Simulation summary

| crystal | symmetry | theory | formation energy [eV per atom] |
|---|---|---|---|
| NaPb₂ReO₆ | Pa-3 | r²SCAN | -1.62 |
| Mo₂SiSe₂S₄ | P2₁/m | r2SCAN+rVV10 | -0.80 |